DFT results

CuHfO3 (#2) by DFT-r2SCAN → maximum local magnetic moment 0.63 μ_B, saturation magnetisation μ_0M_s 0.00 T
NiCr2ZrO6 (#14) by r2SCAN+U → maximum local magnetic moment 2.41 μ_B, saturation magnetisation μ_0M_s 0.00 T, energy of the lowest non-ferromagnetic order relative to the ferromagnetic state -29.1 meV per magnetic atom
La4Sn2O (#139) by DFT-r2SCAN → maximum local magnetic moment 0.18 μ_B, saturation magnetisation μ_0M_s 0.08 T, spin polarization ratio at the Fermi energy (absolute value) 46 %
Lu2MoFe3 (#166) by DFT-PBEsol → maximum local magnetic moment 1.34 μ_B, saturation magnetisation μ_0M_s 0.00 T, spin polarization ratio at the Fermi energy (absolute value) 0.00 %, energy of the lowest non-ferromagnetic order relative to the ferromagnetic state -7 meV per magnetic atom
Y2Ni2S5 (#71) by r2SCAN+rVV10 → maximum local magnetic moment 1.10 μ_B, saturation magnetisation μ_0M_s 0.00 T, spin polarization ratio at the Fermi energy (absolute value) 0.00 %, energy of the lowest non-ferromagnetic order relative to the ferromagnetic state -17 meV per magnetic atom
Ba2LuO3(O2) (Pmmn) by DFT-r2SCAN (remark: the magnetic order is undecided) → maximum local magnetic moment 0.31 μ_B, saturation magnetisation μ_0M_s 0.09 T, spin polarization ratio at the Fermi energy (absolute value) 75 %, energy of the lowest non-ferromagnetic order relative to the ferromagnetic state 0.0 meV per magnetic atom
CoRu3 (#187) by DFT-r2SCAN (remark: the magnetic order is undecided) → maximum local magnetic moment 2.02 μ_B, saturation magnetisation μ_0M_s 0.00 T, spin polarization ratio at the Fermi energy (absolute value) 0.00 %, energy of the lowest non-ferromagnetic order relative to the ferromagnetic state -2 meV per magnetic atom
Ni2Pd5Se4 (#18) by DFT-r2SCAN (remark: the magnetic order is undecided) → maximum local magnetic moment 0.27 μ_B, saturation magnetisation μ_0M_s 0.04 T, spin polarization ratio at the Fermi energy (absolute value) 33 %, energy of the lowest non-ferromagnetic order relative to the ferromagnetic state 0.5 meV per magnetic atom
Mn3CoP3 (#11) by r2SCAN+rVV10 → maximum local magnetic moment 3.21 μ_B, saturation magnetisation μ_0M_s 0.40 T, spin polarization ratio at the Fermi energy (absolute value) 13 %, energy of the lowest non-ferromagnetic order relative to the ferromagnetic state -44 meV per magnetic atom
ScAl2N3 (P3m1) by DFT-r2SCAN (remark: the magnetic order is undecided) → maximum local magnetic moment 0.28 μ_B, saturation magnetisation μ_0M_s 0.02 T, spin polarization ratio at the Fermi energy (absolute value) 76 %, energy of the lowest non-ferromagnetic order relative to the ferromagnetic state 0.0 meV per magnetic atom
CaCuMgVSe4 (#11) by DFT-r2SCAN (remark: the magnetic order is undecided) → maximum local magnetic moment 1.97 μ_B, saturation magnetisation μ_0M_s 0.13 T, energy of the lowest non-ferromagnetic order relative to the ferromagnetic state 0.0 meV per magnetic atom
NiSiN2 (Pna21) by DFT-r2SCAN → maximum local magnetic moment 1.50 μ_B, saturation magnetisation μ_0M_s 0.00 T, energy of the lowest non-ferromagnetic order relative to the ferromagnetic state -16 meV per magnetic atom
Mn2Ir (#63) by DFT-r2SCAN → maximum local magnetic moment 3.68 μ_B, saturation magnetisation μ_0M_s 0.00 T, spin polarization ratio at the Fermi energy (absolute value) 0.00 %, energy of the lowest non-ferromagnetic order relative to the ferromagnetic state -404.4 meV per magnetic atom
NiTa3Nb2N6 (#187) by DFT-r2SCAN (remark: the magnetic order is undecided) → maximum local magnetic moment 0.54 μ_B, saturation magnetisation μ_0M_s 0.00 T, spin polarization ratio at the Fermi energy (absolute value) 0.00 %
Nb3MnC (P4/nmm) by DFT-r2SCAN (remark: the magnetic order is undecided) → maximum local magnetic moment 3.02 μ_B, saturation magnetisation μ_0M_s 0.05 T, spin polarization ratio at the Fermi energy (absolute value) 10 %, energy of the lowest non-ferromagnetic order relative to the ferromagnetic state -333 meV per magnetic atom
Sr2Fe3RuSi4 (#1) by DFT-r2SCAN → maximum local magnetic moment 2.51 μ_B, saturation magnetisation μ_0M_s 0.00 T, spin polarization ratio at the Fermi energy (absolute value) 0.00 %